* AgLaSnSr (No. 216): MACE-MPA-0 (machine-learned potential) modulus of rigidity (Hill average) 21.42 GPa, modulus of elasticity (Hill average) 55.24 GPa, elastic stiffness constant C11 65.43 GPa, elastic stiffness constant C12 32.92 GPa, elastic stiffness constant C44 25.76 GPa, Poisson's ratio (Hill) 0.290
* YInS3 (Cmc21): HSE06+D3(BJ) calculated bandgap 2.82 eV